DFT results

| Compound | Symmetry | Method | Remark | Mean electron effective mass [m_e] |
|---|---|---|---|---|
| Hg1 Se8 Zn7 | P3m1 | TASK | - | 0.19 |
| Be4 Cd1 Te5 | I-4m2 | DFT (LDA) | - | 0.36 |
| ScNbS4 | C2/m | DFT (PBEsol) | doubtful: the gap is so narrow that the bands may be inverted | 0.29 |
| As1 O1 Y1 Zn1 | R-3m | DFT (PBEsol) | - | 0.34 |
| H1 K1 Se1 | I4mm | GLLB-SC | - | 0.47 |
| Cl4 F2 K1 Rb1 Si1 | Cm | WC | - | 0.77 |
| ZnAlAsS | R3m | SCAN | - | 0.19 |
| Cd1 Mg2 S4 Zn1 | R3m | DFT (LDA) | - | 0.27 |
| In1 Na1 O4 Sn1 | I-4 | TASK | - | 0.49 |
| Hf2 S1 Se5 Zr1 | Cm | DFT (PBEsol) | - | 0.39 |
| H1 I1 O1 Zr1 | R-3m | HSE06+D3(BJ) | - | 1.03 |
| Ba2 S4 Sr1 Zn1 | Cmmm | WC | - | 0.22 |